Si–Si bond breaking by F⁻ attack on Si(OH)3-SiH(SiH3)2 in water (cluster model for Si), 3 further explicit waters, etchant at 1 mol/L, associative path | ωB97M-V/SMD//B3LYP-D4 (remark: this method missed its lab check) | electronic energy ΔE of the prereaction complex referenced to the free reactants -61.1 kJ/mol | ΔE_elec of TS1 (Si-F formation) vs. separated reactants -44.1 kJ/mol | electronic energy of intermediate 1 (adduct) referenced to the infinitely separated reactants -55.2 kJ/mol | E_el(TS2, Si–Si breaking) − E_el(separated reactants) -45.9 kJ/mol | ΔE_elec of INT2 (bond broken, new group on the center) vs. separated reactants -76.7 kJ/mol | relative electronic energy of TS3 (H transfer, separated reactants set to zero) -47.6 kJ/mol
Si-Si bond cleavage by aqueous HF in the SiF3-Si(SiH3)(GeH3)2 cluster model of SiGe, 3 further explicit waters, etchant at 1 mol/L, associative path | ωB97M-V/SMD//B3LYP-D4 (remark: this method missed its lab check) | electronic energy ΔE of the prereaction complex referenced to the free reactants -29.8 kJ/mol | ΔE_el(separated reactants → TS1, Si–F formation + H transfer) -25.7 kJ/mol | electronic energy of intermediate 1 (adduct) referenced to the infinitely separated reactants -59.7 kJ/mol | E_el(TS2, Si–Si breaking) − E_el(separated reactants) 30.3 kJ/mol | ΔE_elec of INT2 (bond broken, new group on the center) vs. separated reactants 17.8 kJ/mol | electronic energy of the third transition state relative to the separated reactants, Si-O forms and H transfer 21.6 kJ/mol